Calculated properties

Q: What does DFT-LDA give for orthorhombic NiAu₂ (Cmmm) (remark: doubtful: it includes the strain energy of another functional's geometry)?
A: The formation energy is 0.1 eV/atom.

Q: What does TM give for orthorhombic CoPtNi₂Si₅ (Imm2) (remark: doubtful: it includes the strain energy of another functional's geometry)?
A: The formation energy is -0.4 eV/atom.

Q: What does rMS-RPBEl give for orthorhombic Pd₃Au₂Al (Cmmm) (remark: doubtful: it includes the strain energy of another functional's geometry)?
A: The formation energy is -0.5 eV/atom.

Q: What does r2SCAN meta-GGA give for trigonal MgHg₄Zn₃S₈ (P3m1)?
A: The formation energy is -0.6 eV/atom.

Task: estimate the HSE06 hybrid DFT result for tetragonal La₅As₄P (I4/mmm) (remark: doubtful: it includes the strain energy of another functional's geometry).
Answer: formation energy -1.8 eV/atom

Q: What does r2SCAN meta-GGA give for cubic TaMoNiAl (F4̄3m)?
A: The formation energy is -0.2 eV/atom.

Q: What does DFT (PBEsol) give for orthorhombic Sr₃Ga₂SnGe (Imm2)?
A: The formation energy is -0.6 eV/atom.

Q: What does MACE-MPA-0 (machine-learned potential) give for rhombohedral Al₈As₃Sb₅ (R3m) (R3m chemical order, 12% hetero-pairs)?
A: The formation energy is -0.3 eV/atom.

Q: What does HSE06 hybrid DFT give for cubic Sr₂CoTaO₆ (Fm3̄m) (remark: doubtful: it includes the strain energy of another functional's geometry)?
A: The formation energy is -2.7 eV/atom.

Task: estimate the rev-vdW-DF2 result for monoclinic VTiSe₃Te (Pm).
Answer: formation energy -0.8 eV/atom

Task: estimate the RPA@r2SCAN result for hexagonal In₃BN₄ (P6̄m2).
Answer: formation energy 0.6 eV/atom

Task: estimate the revTPSS result for orthorhombic Pd₅Sn (Pmmn) (remark: doubtful: it includes the strain energy of another functional's geometry).
Answer: formation energy -0.4 eV/atom